| Formula | Symmetry | Case | Theory | Remark | Result |
|---|---|---|---|---|---|
| TaNbW2Co12 | Fmm2, orthorhombic | - | DFT (PBEsol) | - | mean interatomic distance between niobium and its 12 nearest neighbouring atoms 2.552 Å |
| HfSn2GeO8 | Immm, orthorhombic | neutral antisite germanium on the tin sublattice (GeSn), supercell of 24 atoms | vdW-DF-C09 | - | calculated largest energy gap near the Fermi level 1.037 eV; calculated energy gap between occupied and unoccupied states 1.037 eV |
| In2GaTe3 | C2/m, monoclinic | - | DFT (r2SCAN) | - | calculated VBM–CBM gap 0.00 eV |
| CaCu4Zn2 | I4/mmm, tetragonal | - | optB88-vdW | doubtful: it includes the strain energy of another functional's geometry | formation energy from the elements -0.17 eV atom⁻¹ |
| VCdI4 | - | sheet | hybrid DFT (HSE06) | - | calculated largest energy gap near the Fermi level 2.436 eV; calculated energy gap between occupied and unoccupied states 2.436 eV; largest local spin magnetic moment μ_spin 2.680 μ_B |
| Sr2Ag | C2/m, monoclinic | (001) surface plane, slab thickness = 22.5 Å | DFT (r2SCAN) | - | density of states within about 0.2 eV of the Fermi energy 0.807 states/eV per atom |
| Ti4GaC2Se | P-6m2, hexagonal | (11-20) surface plane, slab thickness = 4.7 Å | DFT (PBEsol) | - | surface formation energy 2.35 J m⁻² |
| ScAu2Zn2Ga | P-3m1, trigonal | (10-10) surface plane, slab thickness = 11.6 Å | hybrid DFT (HSE06) | - | density of states within about 0.2 eV of the Fermi energy 0.295 states/eV per atom |
| KZnP | P6_3/mmc, hexagonal | (11-20) surface plane, slab thickness = 10.1 Å | DFT (r2SCAN) | - | surface formation energy 0.59 J m⁻² |
| Mg2SnSiN4 | P2221 | neutral Si vacancy, 32-atom cell, from the pure elements | hybrid DFT (HSE06) | - | formation enthalpy 11.40 eV |
| HfTe | P4/nmm, tetragonal | two-dimensional crystal, 3 ML | MS0 | - | density of states within about 0.2 eV of the Fermi energy 0.658 states/eV per atom |
| CeCo2P2 | I4/mmm, tetragonal | neutral cerium vacancy (VCe), supercell of 25 atoms | DFT (PBEsol) | - | mean outward NN displacement Δr around the defect -0.006 Å; largest host-atom relaxation distance 0.025 Å |